tetragonal tungsten oxide tetrafluoride [I4] was studied in rev-vdW-DF2 (remark: not checked against measurements; has imaginary modes), where its formation energy per atom (from solid W and O₂ gas and F₂ gas) equals -2.7 eV per atom.
tetragonal OV₈ [P4₂/mnm] was studied in rev-vdW-DF2 (remark: not checked against measurements; open d shells are described poorly without a U), where its formation energy per atom equals -0.5 eV per atom.
tetragonal dicobalt boride [I4/mcm] was studied in r2SCAN+rVV10//rev-vdW-DF2 (remark: not checked against measurements), where its formation energy per atom equals -0.2 eV per atom.
Mo5Al22 [Fdd2] was studied in optB88-vdW//rev-vdW-DF2, where its formation energy per atom equals -0.3 eV per atom.
Within r2SCAN+rVV10//rev-vdW-DF2, gamma-cuprous bromide (remark: not checked against measurements) is found to have a formation energy per atom (from solid Cu and Br₂ gas) of -0.5 eV per atom.
orthorhombic platinum hexafluoride was studied in rev-vdW-DF2 (remark: not checked against measurements; open d shells are described poorly without a U), where its formation energy per atom equals -1.2 eV per atom.
Within rev-vdW-DF2, B2 ScAl [Pm-3m] is found to have a formation energy per atom of -0.5 eV per atom.
Within r2SCAN+rVV10//rev-vdW-DF2, monoclinic vanadium tetrachloride [P2₁/c] (remark: not checked against measurements; open d shells are described poorly without a U) is found to have a formation energy per atom of -1.5 eV per atom.